Calculations on monoclinic Cd2O5U (space group C2/c, no. 15) with PBEsol yield a cell volume per atom of 14.5 Å^3/atom.

With M06-SX, we obtain for cubic BeHg3S4 (space group P-43m, no. 215) (+2.4% equibiaxial strain in (001), other strain components zero) a calculated VBM–CBM gap of 1.40 eV.